{"formula": "Pt(111) without adsorbates", "case": "one impact of a neutral 6.8 eV Xe atom, incident at 45° from the normal, on a line that passes 0.70 Å from Pt at the top and 1.57 Å from Pt at the top, slab at 0 K, depths below the host's highest atom, negative above it", "xc": "r2SCAN molecular dynamics", "remark": "one trajectory, not a mean", "instantaneous separation r between the projectile and its nearest neighbour at 129.4 fs [Å]": 2.17, "instantaneous separation r between the projectile and its nearest neighbour at 141.4 fs [Å]": 2.23, "instantaneous separation r between the projectile and its nearest neighbour at 201 fs [Å]": 3.34, "instantaneous separation r between the projectile and its nearest neighbour at 230.1 fs [Å]": 3.60, "instantaneous separation r between the projectile and its nearest neighbour at 259.1 fs [Å]": 3.95, "instantaneous separation r between the projectile and its nearest neighbour at 317.6 fs [Å]": 4.78}
{"formula": "chlorine-terminated silicon (100) in the 2×1 reconstruction (one Cl at each end of every dimer)", "case": "one impact of a neutral 25 eV Ar atom, incident along the normal, aimed at a point 0.1 Å from the highest Si atom, on a line that passes 0.75 Å from Cl 1.9 Å above the top and 0.10 Å from Si at the top, slab at 0 K, depths below the host's highest atom, negative above it", "xc": "r2SCAN molecular dynamics", "remark": "one trajectory, not a mean", "instantaneous separation r between the projectile and its nearest neighbour at 1.2 fs [Å]": 3.65, "instantaneous separation r between the projectile and its nearest neighbour at 7.1 fs [Å]": 3.02, "instantaneous separation r between the projectile and its nearest neighbour at 13 fs [Å]": 2.40, "instantaneous separation r between the projectile and its nearest neighbour at 19.3 fs [Å]": 1.87, "instantaneous separation r between the projectile and its nearest neighbour at 23.8 fs [Å]": 1.69, "instantaneous separation r between the projectile and its nearest neighbour at 29.6 fs [Å]": 1.89}